Calculated properties

the aqueous oxidation of the Si-H bond of Si(GeH3)(SiH3)2-H (a cluster model of SiGe) by H2O2, 3 further explicit waters, etchant at 1 mol/L, multistep oxidation; r²SCAN-D4/SMD//B3LYP-D4 (remark: this method missed its lab check); complexation free energy at 25 °C (reactant complex minus separated reactants): 30.8 kJ/mol; G_rel of the intermediate (adduct, 25 °C, separated reactants as reference): 88.0 kJ/mol; free energy of the second transition state (formation of the H-O bond with cleavage of the Si-H and O-O bonds) with respect to the isolated reactants at 25 °C: 101.1 kJ/mol; Gibbs energy ΔG of the post-reactive complex relative to the reactants at infinite separation (25 °C): -378.7 kJ/mol
aqueous cleavage of the Si-O bond of Si-OH at a bridgehead of the cage Si(OSiH2O)3SiH (a cluster model of SiO2) by H3PO4, 3 further explicit waters, etchant at 1 mol/L, associative path; LC-ωPBE-D3(BJ)/SMD//B3LYP-D4 (remark: this method missed its lab check); Gibbs free energy barrier at 25 °C (largest rise from the reactants or any preceding minimum): 62.6 kJ/mol; log10 of the pseudo-first-order Eyring rate constant per bond in s⁻¹ at 25 °C and 1 mol/L etchant: 1.8
W_i in amorphous HfO2, charge +6, Fermi level at mid-gap, mean over cells' lowest sites; r²SCAN (remark: not checked against measurements; a learned potential made the glass); E_sol (ref. bulk W): 1.73 eV; solution energy relative to a free W atom: -6.20 eV
amorphous Ga-Zn-O with Ga:Zn = 5:1, Ga atom (bonded to 4 O; 3.91 Å from the defect) at interstitial H (charge +1; as a hydroxyl; nearest metals Ga at 2.3 Å, Ga at 2.4 Å, Ga at 2.6 Å, Zn at 2.6 Å and Ga at 3.1 Å); r²SCAN (remark: such values missed their lab check; a learned potential made the glass); NQCC C_Q for Ga-71: -18.1 MHz; EFG tensor asymmetry: 0.59
SiO2 (nitrided) on SiC (4H polytype, polar planes), Si atom (bonded to 2 O at 1.58 to 1.59 Å and 1 C at 1.83 Å; 2.0 Å from the defect's centre; 1.0 Å into the amorphous SiO2 from the interface at the C face (000-1) of 4H-SiC) at an O vacancy (charge +2; 2.3 Å into the amorphous SiO2 from the interface at the C face (000-1) of 4H-SiC) in a stack; HSE (remark: one small model of the interface); Si IAO charge (ground state): 1.64 e
amorphous Ga-Zn-O with Ga:Zn = 1:1, O atom (neighbours Ga at 1.84 Å (which has 4 O), Zn at 1.99 Å (3 O), Ga at 2.17 Å (5 O), Zn at 2.24 Å (3 O); 2.89 Å from the defect) at an O vacancy holding one H (charge -1; as H on metal; the missing O was bonded to 1 Ga and 2 Zn; nearest metals Ga at 1.7 Å, Zn at 2.0 Å, Zn at 2.3 Å, Zn at 2.8 Å and Ga at 3.6 Å); LAK ΔSCF on r²SCAN geometries (remark: not checked against measurements; a learned potential made the glass; it may ionize in a larger cell; metals trap two of the electrons; without the cell's charged background, about 0.2 eV higher per unit of positive charge); O 1s core-level shift (CLS) from the mean O binding energy in the pristine film: -0.22 eV
the reaction SiFN(CH3)2* → SiN(CH3)2* + F* on Si/Ti-terminated Ti5Si3(0001); harmonic transition-state theory on RPBE//rev-vdW-DF2 (remark: the program warned about an electronic state; the barrier may be too low, as DFT didn't follow the whole path); decadic logarithm of the forward rate coefficient in s⁻¹ at 200 °C: 9.8; decadic logarithm of the forward rate coefficient in s⁻¹ at 300 °C: 10.3; decadic logarithm of the forward rate coefficient in s⁻¹ at 400 °C: 10.7; common logarithm of the rate constant of the back reaction in s⁻¹ per site, at 300 °C and unit coverages: 5.3
cubic ordered AlSb0.125As0.875 (#216), Ru(Al) center, an ordered alloy, on the 16e site with 3 As + 1 Sb neighbours at a mean 2.49 Å; r²SCAN with HSE06 band edges (remark: such peaks were too low in GaN); free-to-bound emission peak (radiative hole capture, initial q = 0): 0.73 eV
single H2 molecule + free-standing monolayer 1H-MoTe2 with one V_Te in the top plane; rev-vdW-DF2 on r²SCAN+rVV10 geometries (remark: r2SCAN+rVV10 missed its lab check on the few such cases measured; one such state, which may not be the lowest); E(dissociated, chemisorbed) − E(free gas + sheet): -0.81 eV
the reaction AlI2* + CuI* → AlI3* + Cu* on Al/Cu-terminated η2-CuAl(001) (axes b < c < a); optB88-vdW//rev-vdW-DF2 (remark: this method puts whole depositions too far uphill); reaction energy at infinite separation of the adsorbed species: 0.29 eV
P21/c HfO2 with 6.25% of the cations replaced by Lu, charge-balanced by O vacancies at 1.56% site concentration, clamped to the polar phase's (111) plane at -2% biaxial strain, in its own lowest orientation, one quasi-random Hf30Lu2O63 cell; r²SCAN+rVV10 (remark: the monoclinic phase is strongly distorted); average QTAIM atomic charge of Lu: 2.21 e; average QTAIM atomic charge of Hf: 2.72 e; average QTAIM atomic charge of O: -1.37 e
Cu (Fm-3m), cleavage through a sheet of Ge on Cu sites in the (100) plane, 3.92 Ge per nm² or 1 per 4 primitive cells of the plane, neutral cell, cut between atomic planes 1.79 Å apart; r²SCAN+rVV10 on r²SCAN geometries (remark: the same calculation in r2SCAN missed its lab check); segregation energy per Ge atom from the bulk to the relaxed fracture surface (negative for an embrittler): -0.81 eV; relaxed (W_sep − W_sep,pure)/W_sep,pure: -12.4 %
clean (0001) surface of β-Si3N4, C atom (bonded to H, O and 2 C; one of 4 alike) of intact adsorbed Ti(OiPr)4, coverage 0.67 per nm²; r²SCAN on r²SCAN+rVV10 geometries (remark: the surface is metastable, as it has a lower form); Bader effective charge of carbon in the ground state: 0.51 e; final-state partial charge on C from Bader analysis, including the charge of the core hole: -0.56 e; ΔN_Bader of the adsorbate (core-hole state minus ground state, overestimates charge transfer): 0.19; initial-state ΔBE(C 1s) range across like atoms (max − min): 0.23 eV
gas-phase oxidative-addition pathway from IrCl3 + SiH2Cl2 to IrH(SiHCl2)Cl3; CCSD(T)//ωB97X-D3(BJ) (remark: the same calculation in ωB97M-V missed its lab check on activation energies; strong spin-orbit coupling is left out; its basis overbinds saddles with such heavy atoms, so the barrier is probably too low); enthalpy of the transition state at 298 K relative to the separated reactants for step 1 of 2 on the triplet pathway: -24.2 kJ/mol
amorphous indium gallium zinc oxide with an atomic ratio of In:Ga:Zn = 10:1:1, In atom (bonded to 5 O; 3.85 Å from the defect) at interstitial H (charge -1; as H on metal; nearest metals In at 1.7 Å, In at 2.0 Å, In at 3.1 Å, In at 3.5 Å and Ga at 3.7 Å); HSE06 on r²SCAN geometries (remark: such values missed their lab check, which had only other elements; a learned potential made the glass; usually not the lowest form at this charge); ¹¹⁵In NMR quadrupolar coupling parameter C_Q: -153 MHz
wurtzite gallium nitride (#186), (Va(Ga)–Zn(Ga)) defect complex, net spin 2 μB at charge -2 and 1 μB at charge -3, in a metastable form at charge -3; r²SCAN + one-dimensional multiphonon theory with HSE06 coupling (remark: the pair isn't bound at some charges; from an extrapolated curve; other routes probably dominate; such values missed their lab check badly, and real capture can be far faster); direct multiphonon-emission cross section for valence-band hole capture at 300 K, q = -3: 9.4e-23 cm²
rock salt lead selenide, H(i) center; r²SCAN+rVV10; H–Se nearest-neighbour bond length for charge +1: 1.51 Å; H–Pb nearest-neighbour bond length for charge -1: 2.20 Å
Ru(10-10) with 4.4 F per nm² on its terrace, etch step *RuO3 + *F → RuO3F(g) (the Ru is an adatom, and takes F from the terrace), 0.92 nm² cell; transition-state theory on r²SCAN+rVV10 (remark: not checked against measurements; its electronic state is in doubt; r2SCAN+rVV10's magnetism here may be an artefact; the products lie above the transition state; the saddle may be that of another motion); log10 of the rate constant for crossing the barrier (in s⁻¹) at 25 °C: 9.2; log10 of the rate constant for crossing the barrier (in s⁻¹) at 250 °C: 10.7; log10 of the rate constant for crossing the barrier (in s⁻¹) at 600 °C: 11.5
cubic SrTiO3 (Pm-3m), Ce on Ti's site; DD-RSH-CAM (remark: this charge state isn't settled); Ce–O nearest-neighbour bond length for charge +2: 2.10 Å; distance of the Ce atom from the lattice site, charge +2: 0.13 Å
rearranged form of amorphous SiO2 with F, one impact of a neutral 5 eV F atom, incident along the normal, on a line that passes 0.56 Å from F 1.4 Å below the top and 0.92 Å from Si 2.3 Å below the top, slab at 0 K, depths below the host's highest atom, negative above it; r²SCAN molecular dynamics (remark: one trajectory, not a mean; a learned potential made the glass); Ek(projectile) at t = 88.6 fs: 0.64 eV; Ek(projectile) at t = 112.6 fs: 0.43 eV; Ek(projectile) at t = 154.5 fs: 0.08 eV; Ek(projectile) at t = 196.5 fs: 0.05 eV
substitutional Ag on the Cu sublattice at the Al-terminated θ-CuAl2(001)/TiN(001) coincidence interface, one solute atom per 0.72 nm², matched at 1:4 surface cells, rotated by 0°, TiN strained by 0.3% and 0.3%; r²SCAN (remark: not checked against measurements; an idealized interface, with no sites tried inside the TiN); E_seg at the most stable segregation site, relative to a substitutional site in bulk CuAl2 (negative if bound): -0.25 eV
AlH(CH3)2 adsorbate on Al-terminated Al3Ti(110) bearing 15.0 F atoms nm⁻², 1.4 nm² cell; optB88-vdW//rev-vdW-DF2 (remark: the same calculation in rev-vdW-DF2 missed its lab check on clean surfaces; the surface itself rearranges; an adsorbed state may be short-lived; the layer has a lower arrangement that the search missed; may include a further rebuilding of the surface; it binds differently on the clean surface); E_ads − E_ads(clean surface), positive if weaker: 0.29 eV
CdTe (F-43m) with Al on 3.12% of the Cd sites (4.5×10²⁰ cm⁻³), periodic array of neutral dopants, at the undoped r2SCAN+rVV10 lattice, no spin-orbit coupling; TASK on r²SCAN geometries (remark: not checked against measurements; the sampled k-points may miss some valleys); penetration of the Fermi level into the conduction band: 0.872 eV
Zn-Zr co-doped h-BN-like GaN (8.33% Zn, 8.33% Zr of cation sites), constrained to be planar, clamped to the wurtzite phase's (0001) plane at +2% biaxial strain, one quasi-random Ga40Zn4Zr4N48 cell; r²SCAN+rVV10 (remark: not checked against measurements); unit-cell edge length a: 3.288 Å; lattice parameter c: 4.851 Å
TaF5 + GeH4 → TaHF4 + GeH3F (gas-phase ligand exchange); transition-state theory with Eckart tunneling on ωB97M-V//ωB97X-D3(BJ) (remark: not checked against measurements); log10 of the high-pressure-limit rate constant (cm³ molecule⁻¹ s⁻¹) at 100 °C: -26.1; log10 of the high-pressure-limit rate constant (cm³ molecule⁻¹ s⁻¹) at 200 °C: -23.3; log10 of the high-pressure-limit rate constant (cm³ molecule⁻¹ s⁻¹) at 300 °C: -21.4; log10 of the high-pressure-limit rate constant (cm³ molecule⁻¹ s⁻¹) at 400 °C: -20.1
H2F3⁻-mediated Si–N bond breaking in the Si(NH2)(OH)2-NHSiH3 cluster model of silicon nitride in water, 3 further explicit waters, etchant at 1 mol/L, associative path; PBE0-D3(BJ)/SMD//B3LYP-D4 (remark: this method missed its lab check; the change with temperature is unreliable; probably overstates the barrier, as another protonated group would leave first; ωB97M-V's Si-N barriers are far below those from measured etch rates); log10 of the pseudo-first-order Eyring rate constant per bond in s⁻¹ at 80 °C and 1 mol/L etchant: 7.9
rhombohedral Bi2Te3 (R-3m), Hf on Bi's site; HSE06 + a hydrogenic model with r²SCAN's band mass (remark: spin-orbit coupling matters here, and is left out; less sure for a partly filled d or f shell; this method missed its lab check); charge-state transition level (+/0) referenced to the VBM: 0.86 eV; charge-state transition level (+/0) under the CBM: 0.00 eV
(100)-oriented Si0.5Ge0.5 with a 2×1 surface whose dimer atoms each carry one H, etch step (*GeH)(*Si)2SiH + H(g) → (*Si)2SiH2 + *GeH• (H• breaking the Si-Ge dimer bond, from the Si side), at a site with one Si that starts bonded to H at 1.49, Si at 2.35, Si at 2.36 and Ge at 2.46 Å, whose 2.46 Å bond breaks, 1.22 nm² cell; r²SCAN+rVV10 (remark: its k-points omit Γ, so the gap may be too wide; one random arrangement of the alloy); energy of the highest occupied state of the initial slab, referenced to vacuum: -5.06 eV; LUMO level of the slab before the etch step (E_vac = 0): -3.38 eV
tetragonal zirconium silicate (#141), Y(Zr) center, charge +1, spin 1, about C1 symmetry, nucleus: O with 1 Si at 1.66 Å and 2 Zr at 2.13 to 2.81 Å, 5.08 Å from the atom with the most spin; r²SCAN on HSE06 geometries; ¹⁷O quadrupolar coupling constant CQ: -7.73 MHz; spin-up minus spin-down electron count in the atom's Voronoi cell: 0.481 electrons
formation of 2 O* from surface-bound O2 on the (111) facet of Rh with PF3 already adsorbed at an areal density of 3.0 nm⁻², 1.01 nm² cell; optB88-vdW//rev-vdW-DF2 (remark: the same calculation in rev-vdW-DF2 missed its lab check on clean surfaces' barriers; any barrier to entering the layer is left out); transition-state energy referenced to the vapour-phase reactant: -1.66 eV
hexagonal Ti2AlN (#194), Cr(Ti) center; optB86b-vdW on r²SCAN geometries; local magnetic moment on Cr: 1.22 μ_B
luzonite-type Ga0.75Al0.25As, B(Ga) center, an ordered alloy; r²SCAN; QTAIM charge of the B atom with the defect in the 0 charge state: 0.25 e